Simulation summary

Within r²SCAN+rVV10, RbVS2 [C2/c] is found to have a volume of 27.2 Å³/atom. Within DFT (PBE), As3K2Re3 [P-6m2] is found to have a volume of 24.6 Å³/atom. Within r2SCAN meta-GGA, AsSY [P21/m] is found to have a volume of 20.9 Å³/atom. BCo4La [P6/mmm] was studied in DFT (PBE), where its volume equals 13.0 Å³/atom.